Simulation summary

rhombohedral IrAgCuBr<sub>6</sub> in R3, rhombohedral, under biaxial strain of -2.4% in the (0001) plane / r2SCAN+D3(BJ) / computed band gap 0.00 eV
paratellurite (TeO<sub>2</sub>) / r²SCAN / median energy of the optical transitions 6.503 eV
L12 Fe3Ga in Pm-3m, spins up-up-down / GGA-PBEsol / magnetic moment 0.45 μB per atom
rhombohedral RuAg<sub>2</sub>Br<sub>6</sub> in R-3, rhombohedral / r2SCAN+rVV10 / lattice constant a 6.841 Å / lattice constant c 17.36 Å / density 5.637 g/cm³ / mean distance to the nearest neighbour 2.561 Å
orthorhombic Fe<sub>4</sub>EuCaSi<sub>4</sub> in Cmmm, orthorhombic, under biaxial strain of -2% in the (010) plane / GGA-PBEsol / magnetic moment 0.98 μB per atom
rhombohedral SnSr<sub>2</sub>I<sub>6</sub> in R-3m, rhombohedral / r²SCAN / electron effective mass 0.43 electron masses
CaZnCdTeO6 in R3 / B3PW91 / computed band gap 3.84 eV
C14 TiCr2 in P63/mmc, at 6 GPa / r2SCAN+rVV10 / density of states within about 0.4 eV of the Fermi level 0.645 states/eV per atom